First-principles data

[DFT-r2SCAN] Na2BaAl4Si4O16 [Iba2], at 600 K: median free path (heat carriers) = 9.6 nm, median speed (heat carriers) = 3.0 km/s, median lifetime (heat carriers) = 3.5 ps